According to r2SCAN+rVV10 with HSE06 band edges, a Mo0.75W0.25Se2/MoSTe heterobilayer (remark: this method failed a lab check: barrier for holes) has a VBO (MoSTe relative to Mo0.75W0.25Se2) of 0.691 eV. According to r2SCAN+rVV10 with HSE06 band edges, an In2Se3-oct/TeO2 heterobilayer (remark: this method failed a lab check: barrier for holes) has a VBO (TeO2 relative to In2Se3-oct) of 0.269 eV. According to r2SCAN+rVV10 with HSE06 band edges, In2Se3-oct on GeBi2Te4 (remark: unreliable, as it has next to no gap; this method failed a lab check: barrier for holes) has a VBO (GeBi2Te4 relative to In2Se3-oct) of 1.398 eV. According to r2SCAN+rVV10 with HSE06 band edges, Mo0.5W0.5Se2 on MoTe2 (remark: this method failed a lab check: barrier for holes) has a VBO (MoTe2 relative to Mo0.5W0.5Se2) of 0.331 eV. According to r2SCAN+rVV10 with HSE06 band edges, a GeSe/GeH heterobilayer (remark: this method failed a lab check: barrier for holes) has a VBO (GeH relative to GeSe) of -0.127 eV. According to r2SCAN+rVV10 with HSE06 band edges, a GaSe/PbFI heterobilayer (remark: this method failed a lab check: barrier for holes) has a VBO (PbFI relative to GaSe) of -0.656 eV. At the r2SCAN+rVV10 with HSE06 band edges level, a SnS2/MoSeS heterobilayer (remark: this method failed a lab check: barrier for holes) shows a VBO (MoSeS relative to SnS2) of 1.071 eV.